Calculated properties

When the (110) surface of Ni4Cu5 (I4/mmm) (10.5 Å film) is calculated with DFT-r2SCAN, the surface energy is 2.36 J/m^2.

We ran DFT-HSE06 on a (100)-oriented intermetallic Y2RhNiAl surface (Imm2) (8.2 Å film) and found that its workfunction is 3.47 eV.

When P substituting for As (site 1 of 3) in In2Al4As3Sb3 (P3m1) (1 in 9) is calculated with DFT-HSE06, the theoretical largest gap near EF is 0.396 eV and the theoretical highest occupied to lowest unoccupied eigenvalue gap is 0.396 eV.

When a (010) slab of strontium tellurate (SrTeO4) (P2/c) (18.1 Å film) is calculated with r2SCAN+rVV10, the E_vac − E_VBM is 5.89 eV.